Computed values

## lithium silver neptunium selenide LiAg2NpSe4 [P2/m]
r2SCAN results
density of states at the Fermi energy including spin-orbit interaction: 0.37 per eV per atom